Relaxed structures from a DFT study of SiMe4 adsorbed on Si(111), with one Cl on each top Si atom

They can include metastable forms and reference structures, such as a clean host or a free molecule. Learned potentials proposed many of the starting structures, and made any amorphous part.

A slab (C4Cl9H21Si55), relaxed in r2SCAN+rVV10 with the first 27 atoms held:
89
Lattice="11.531 0 0 -5.7655 9.9862 0 0 0 32" pbc="T T F"
H 1.921 1.11 5
H 5.765 1.11 5
H 9.609 1.11 5
H 0 4.439 5
H 3.843 4.439 5
H 7.687 4.439 5
H -1.922 7.767 5
H 1.921 7.767 5
H 5.765 7.767 5
Si 1.922 1.11 6.495
Si 5.766 1.11 6.495
Si 9.609 1.11 6.495
Si 0 4.438 6.495
Si 3.844 4.438 6.495
Si 7.687 4.438 6.495
Si -1.922 7.767 6.495
Si 1.922 7.767 6.495
Si 5.766 7.767 6.495
Si 0 0 7.28
Si 3.844 0 7.28
Si 7.687 0 7.28
Si -1.922 3.329 7.28
Si 1.922 3.329 7.28
Si 5.766 3.329 7.28
Si -3.844 6.657 7.28
Si 0 6.657 7.28
Si 3.844 6.657 7.28
Si 0.001 -0.001 9.629
Si 3.844 0 9.629
Si 7.687 -0.001 9.629
Si -1.922 3.329 9.628
Si 1.923 3.329 9.629
Si 5.765 3.329 9.629
Si -3.844 6.658 9.629
Si 0 6.658 9.629
Si 3.844 6.658 9.627
Si 0.001 2.219 10.414
Si 3.845 2.218 10.418
Si 7.688 2.219 10.414
Si -1.921 5.548 10.414
Si 1.923 5.548 10.414
Si 5.766 5.548 10.414
Si -3.842 8.877 10.418
Si 0 8.877 10.418
Si 3.844 8.876 10.414
Si 0.001 2.219 12.768
Si 3.844 2.218 12.775
Si 7.687 2.219 12.768
Si -1.921 5.549 12.768
Si 1.924 5.549 12.768
Si 5.764 5.549 12.769
Si -3.842 8.877 12.775
Si 0 8.877 12.775
Si 3.844 8.875 12.769
Si 1.922 1.11 13.546
Si 5.768 1.11 13.546
Si 9.61 1.108 13.534
Si 0.002 4.439 13.533
Si 3.845 4.438 13.542
Si 7.687 4.439 13.533
Si -1.921 7.766 13.546
Si 1.923 7.767 13.542
Si 5.767 7.767 13.542
Cl 1.912 1.116 15.608
Cl 5.779 1.116 15.608
Cl 9.61 1.1 15.596
Cl 0.01 4.444 15.595
Cl 3.846 4.438 15.604
Cl 7.682 4.442 15.596
Cl -1.92 7.753 15.608
Cl 1.925 7.766 15.604
Cl 5.767 7.766 15.604
H -0.345 2.433 17.687
H 8.042 2.429 17.713
H -1.927 5.161 17.694
C -0.372 2.466 18.778
C 8.093 2.453 18.804
C -1.917 5.116 18.785
H -0.335 1.435 19.14
H 0.538 2.968 19.116
H -2.798 5.654 19.146
H -1.033 5.661 19.128
H 8.075 1.419 19.158
H 7.185 2.942 19.166
Si -1.904 3.347 19.404
C -1.887 3.351 21.277
H 9.652 2.334 21.675
H -1.004 3.864 21.664
H 8.764 3.858 21.68

A slab (C4Cl9H21Si55), relaxed in r2SCAN+rVV10 with the first 27 atoms held:
89
Lattice="11.531 0 0 -5.7655 9.9862 0 0 0 32" pbc="T T F"
H 1.921 1.11 5
H 5.765 1.11 5
H 9.609 1.11 5
H 0 4.439 5
H 3.843 4.439 5
H 7.687 4.439 5
H -1.922 7.767 5
H 1.921 7.767 5
H 5.765 7.767 5
Si 1.922 1.11 6.495
Si 5.766 1.11 6.495
Si 9.609 1.11 6.495
Si 0 4.438 6.495
Si 3.844 4.438 6.495
Si 7.687 4.438 6.495
Si -1.922 7.767 6.495
Si 1.922 7.767 6.495
Si 5.766 7.767 6.495
Si 0 0 7.28
Si 3.844 0 7.28
Si 7.687 0 7.28
Si -1.922 3.329 7.28
Si 1.922 3.329 7.28
Si 5.766 3.329 7.28
Si -3.844 6.657 7.28
Si 0 6.657 7.28
Si 3.844 6.657 7.28
Si 0.001 0 9.628
Si 3.846 0 9.628
Si 7.687 -0.001 9.628
Si -1.921 3.329 9.628
Si 1.923 3.329 9.629
Si 5.766 3.329 9.628
Si -3.843 6.658 9.628
Si 0.001 6.659 9.629
Si 3.844 6.657 9.628
Si 0.002 2.219 10.416
Si 3.845 2.219 10.415
Si 7.689 2.218 10.413
Si -1.919 5.548 10.414
Si 1.923 5.548 10.415
Si 5.767 5.548 10.414
Si -3.841 8.877 10.413
Si 0.002 8.877 10.42
Si 3.844 8.877 10.413
Si 0.002 2.219 12.772
Si 3.846 2.218 12.77
Si 7.689 2.217 12.768
Si -1.918 5.549 12.768
Si 1.923 5.549 12.77
Si 5.767 5.548 12.769
Si -3.84 8.878 12.767
Si 0.002 8.877 12.778
Si 3.844 8.877 12.767
Si 1.924 1.109 13.541
Si 5.768 1.111 13.545
Si 9.611 1.109 13.541
Si 0.002 4.438 13.542
Si 3.845 4.438 13.537
Si 7.692 4.437 13.532
Si -1.921 7.766 13.545
Si 1.926 7.766 13.545
Si 5.768 7.77 13.531
Cl 1.928 1.107 15.603
Cl 5.77 1.125 15.607
Cl 9.609 1.106 15.602
Cl 0.003 4.44 15.604
Cl 3.843 4.435 15.6
Cl 7.7 4.43 15.594
Cl -1.929 7.761 15.607
Cl 1.939 7.76 15.607
Cl 5.767 7.78 15.593
H 7.439 6.515 17.64
H 5.818 3.796 17.737
H 4.265 6.48 17.733
C 7.426 6.516 18.732
C 5.888 3.862 18.825
C 4.358 6.513 18.82
H 6.795 3.333 19.131
H -3.186 6.031 19.072
H -4.069 7.558 19.061
H 4.354 7.565 19.119
H 5.034 3.323 19.244
H 3.463 6.047 19.242
Si 5.911 5.644 19.407
C 5.97 5.682 21.279
H 5.101 5.184 21.715
H 6.864 5.18 21.658
H 5.984 6.709 21.654

A slab (C4Cl9H21Si55), relaxed in r2SCAN+rVV10 with the first 27 atoms held:
89
Lattice="11.531 0 0 -5.7655 9.9862 0 0 0 32" pbc="T T F"
H 1.921 1.11 5
H 5.765 1.11 5
H 9.609 1.11 5
H 0 4.439 5
H 3.843 4.439 5
H 7.687 4.439 5
H -1.922 7.767 5
H 1.921 7.767 5
H 5.765 7.767 5
Si 1.922 1.11 6.495
Si 5.766 1.11 6.495
Si 9.609 1.11 6.495
Si 0 4.438 6.495
Si 3.844 4.438 6.495
Si 7.687 4.438 6.495
Si -1.922 7.767 6.495
Si 1.922 7.767 6.495
Si 5.766 7.767 6.495
Si 0 0 7.28
Si 3.844 0 7.28
Si 7.687 0 7.28
Si -1.922 3.329 7.28
Si 1.922 3.329 7.28
Si 5.766 3.329 7.28
Si -3.844 6.657 7.28
Si 0 6.657 7.28
Si 3.844 6.657 7.28
Si 0.001 0 9.628
Si 3.844 0 9.63
Si 7.687 0 9.628
Si -1.922 3.33 9.628
Si 1.924 3.33 9.628
Si 5.764 3.33 9.629
Si -3.844 6.657 9.63
Si 0 6.657 9.629
Si 3.844 6.655 9.628
Si 0.003 2.22 10.41
Si 3.844 2.219 10.418
Si 7.686 2.22 10.411
Si -1.921 5.548 10.417
Si 1.922 5.548 10.418
Si 5.766 5.548 10.419
Si -3.843 8.876 10.417
Si 0 8.876 10.417
Si 3.844 8.874 10.41
Si 0.004 2.222 12.763
Si 3.844 2.219 12.776
Si 7.684 2.221 12.764
Si -1.922 5.548 12.773
Si 1.922 5.548 12.776
Si 5.766 5.549 12.776
Si -3.843 8.877 12.773
Si 0 8.877 12.773
Si 3.844 8.872 12.762
Si 1.921 1.109 13.544
Si 5.768 1.109 13.544
Si 9.611 1.109 13.511
Si 0 4.437 13.544
Si 3.844 4.438 13.545
Si 7.689 4.437 13.544
Si -1.921 7.767 13.544
Si 1.923 7.769 13.544
Si 5.766 7.769 13.544
Cl 1.911 1.108 15.607
Cl 5.779 1.108 15.606
Cl 9.615 1.105 15.573
Cl -0.007 4.427 15.606
Cl 3.844 4.438 15.607
Cl 7.696 4.427 15.607
Cl -1.921 7.767 15.606
Cl 1.928 7.778 15.606
Cl 5.762 7.778 15.607
H 7.987 0.213 17.746
H 9.584 2.965 17.746
H 11.15 0.216 17.811
C 8.009 0.265 18.837
C 9.553 2.921 18.837
C 11.078 0.258 18.901
H 7.096 0.772 19.161
H -1.106 3.462 19.214
H 8.662 3.465 19.163
H 2.204 9.227 19.216
H 0.448 0.754 19.271
H 5.327 9.215 19.27
Si 9.533 1.156 19.468
C 9.492 1.179 21.341
H 8.603 1.695 21.711
H 9.48 0.166 21.751
H 10.365 1.691 21.752
